interstitial oxygen near the interface between amorphous HfO₂ and monolayer WS₂ (0.3 Å into the monolayer WS2 from interface 1, bonded to 3 Hf at charge +1, bonded to 3 Hf at charge -2) was studied in TASK (remark: one site in one model; one charge is only metastable; includes a wider rearrangement of the stack; the defect moves or rebonds away from this site; not converged with the cell's size; its depth differs with its charge; the same calculation in HSE06 missed its lab check), where its trap level Et(+1/0) measured from EV of the WS₂ monolayer equals -1.45 eV and its trap level Et(0/-1) measured from EV of the WS₂ monolayer equals 2.38 eV.